DFT results

## La8OPd2S3Se2 (C2/m), external pressure of 4.5 GPa
GGA-PBEsol results
density of states within about 0.4 eV of the Fermi level: 0.555 states/eV per atom

## PtSe4Ti (P-3m1), same cell size and shape as TiPtS4
r2SCAN+D3(BJ) results
density of states within about 0.4 eV of the Fermi level: 0.261 states/eV per atom

## Ba5O14V5 (P-3m1), +1.5% equibiaxial strain in (0001), other strain components zero
GGA-PBEsol results
density of states within about 0.4 eV of the Fermi level: 0.402 states/eV per atom
spin polarisation near the Fermi level: 51.14 %
largest spin moment on one atom: 1.141 μB

## CdS3Sn2 (I4/mmm), ordered I4/mmm structure
r²SCAN results
density of states within about 0.4 eV of the Fermi level: 0.061 states/eV per atom

## In11Nb5 (P4mm)
r²SCAN results
density of states within about 0.4 eV of the Fermi level: 0.474 states/eV per atom

## Ir8Ni3 (C2/m), at 5 GPa
GGA-PBEsol results
density of states within about 0.4 eV of the Fermi level: 1.153 states/eV per atom

## OTa (I-4m2)
BEEF-vdW results
density of states within about 0.4 eV of the Fermi level: 0.656 states/eV per atom

## PtSiTa (Pnma)
GGA-PBEsol results
density of states within about 0.4 eV of the Fermi level: 0.519 states/eV per atom

## Al9Mn3Y (C2/m)
HSE results
density of states within about 0.4 eV of the Fermi level: 0.295 states/eV per atom

## ordered Hf0.5Zr0.25Ti0.25Se2 (P2)
rev-vdW-DF2 results
density of states within about 0.4 eV of the Fermi level: 0.237 states/eV per atom

## Nb6Pt7 (R-3m)
r²SCAN results
density of states within about 0.4 eV of the Fermi level: 0.824 states/eV per atom

## ordered ZrS1.25Se0.5Te0.25 (P3m1), external pressure of 4 GPa
HSE06+D3(BJ) results
remark: doubtful: the average over energy may be far from the value at the Fermi level itself, and can even change the other way
density of states within about 0.4 eV of the Fermi level: 0.228 states/eV per atom

## Co5Ga6V (Immm), +3% equibiaxial strain in (010), other strain components zero
GGA-PBEsol results
density of states within about 0.4 eV of the Fermi level: 0.707 states/eV per atom
spin polarisation near the Fermi level: 5.46 %
largest spin moment on one atom: 1.576 μB
mean in-plane stress, positive in tension: 10.18 GPa

## Cd12Mo (Im-3)
AM05 results
density of states within about 0.4 eV of the Fermi level: 0.445 states/eV per atom

## CoFe3Ni8 (Cmmm)
r2SCAN+rVV10 results
density of states within about 0.4 eV of the Fermi level: 0.519 states/eV per atom
spin polarisation near the Fermi level: -47.48 %
largest spin moment on one atom: 3.117 μB

## BaRuPtO6 (P-31c)
GGA-PBEsol results
density of states within about 0.4 eV of the Fermi level: 0.442 states/eV per atom
spin polarisation near the Fermi level: 38.22 %
largest spin moment on one atom: 1.237 μB
energy relative to the P312 order: 0.039 meV/atom